Calculated properties

In2Ti3S8 [C2/m] by r²SCAN -> mean Bader charge on indium atoms 1.35 e, mean Bader charge on titanium atoms 1.81 e, mean Bader charge on sulfur atoms -1.02 e
C14H13Cl2NO4 [P-1, No. 2] by r2SCAN+rVV10 -> Vzz at the N nucleus -7.06 ×10²¹ V/m², EFG asymmetry parameter η at the N site 0.72, absolute value of the nuclear quadrupole coupling constant of nitrogen 3.49 MHz, highest ν_NQR(N) 3.25 MHz
ScMgPd2 [P4/mmm] by r²SCAN -> optical dielectric constant (real part, 633 nm) -4.9, imaginary part of the dielectric constant at a wavelength of 633 nm 11
Ba2Cu2In [C2/c, No. 15] by r²SCAN -> average Bader volume of Ba 29.2 Å3, average Bader volume of Cu 23.9 Å3, average Bader volume of In 35.3 Å3
Ge2SiF8 [C2/m, No. 12] by r2SCAN+rVV10 -> m*_DOS (electrons) 1.8 m0, effective DOS Nc (T = 300 K) 6e+19 cm⁻³, ΔE to next CB 0.88 eV, effective mass of a hole (m*h) 4.1 m0, hole DOS mass mdh 11 m0, effective density of states in the valence band at 300 K 9.6e+20 cm⁻³
GaN [P42/mnm, No. 136] by HSE -> calculated Eg 3.19 eV; vs measured: GaN (P63mc): band gap 3.4 eV (bulk)
KBa4Cl10 [C2/m, No. 12] by r2SCAN+rVV10 shifted to the HSE06 gap -> long-wavelength index of refraction 1.82, electronic part of the relative permittivity (εel) 3.33, long-wavelength Δn 0.403, birefringence value (Δn) at λ = 589 nm 3.638, optical absorption edge at 1 μm⁻¹ (direct transitions only) 2.09 eV, calculated optical absorption onset relative to Eg 0.24 eV
C16H16N4OS [P-1, No. 2] by r2SCAN+rVV10 -> electron effective mass 6.30 m0
C11H14N4O5 [P-1] by r2SCAN+rVV10 -> energy offset between the first and second valence bands 0.03 eV
Ti3Pd12Al [P4/mmm, No. 123] by r²SCAN -> width of the photon-energy range with hyperbolic dispersion 0.00 eV, average interband contribution to Im(ε) in the 800–2500 nm range 33
Pd9AlSn2 [P4/mmm, No. 123] by r²SCAN (remark: metallic, and in good metals electrons carry most of the heat) -> B/G 3.41, speed of sound (longitudinal) 4.67 km/s, transverse wave speed cT 2.15 km/s, average sound velocity 2.42 km/s, Debye temperature 289 K, theoretical minimum κL 0.80 W/(m·K)
Nb2PtSi2 [C2/m, No. 12] by r²SCAN -> DOS at the Fermi level 0.19 per eV per atom
Y2NbRu5Si2 [P4/mbm] by r²SCAN -> Vzz at the Si nucleus 0.30 ×10²¹ V/m², EFG asymmetry parameter η at the Si site 0.70
V6AuGe [Pm-3, No. 200] by r²SCAN -> number of electrons in occupied 4p states per Ge atom 3.3, centre of gravity of the occupied Ge 4p states with respect to the Fermi energy -3.65 eV
N2S3Cl2 [P21, No. 4] by r2SCAN+rVV10 -> number of electrons in occupied 2p states per N atom 3.6, mean energy of the filled nitrogen 2p states measured from the valence band edge -4.34 eV, number of electrons in occupied 3p states per S atom 3.1, mean energy of the filled sulfur 3p states measured from the valence band edge -4.80 eV, number of electrons in occupied 3p states per Cl atom 5.4, mean energy of the filled chlorine 3p states measured from the valence band edge -1.52 eV
HfMn3Pt12 [P4/mmm] by r²SCAN -> net magnetic moment μ 0.87 μ_B/atom